At the RPBE-D3//r2SCAN+rVV10 level, tBuSH adsorbed on α-cristobalite SiO2(101) with 4.9 single silanols per nm² (undissociated, 0.61 molecules/nm²) (remark: the same calculation in r2SCAN+rVV10 missed its lab check) shows an adsorption energy, defined as E(adsorbate/surface) − E(surface) − E(free adsorbate) of -0.56 eV.